We ran PBEsol on Co substituting for Nb in LiNbO2 [P63/mmc] (1 in 8) (remark: doubtful: the moment doesn't fit the electron count, so bands are partly filled on this k-mesh) and found that its net spin moment of the cell is 3.625 μB and its largest spin moment on one atom is 2.268 μB.
We ran LDA on a neutral K vacancy in K2PdF4 [P4/mmm] (28-atom cell) (remark: doubtful) and found that its net spin moment of the cell is 0.349 μB and its largest spin moment on one atom is 0.078 μB.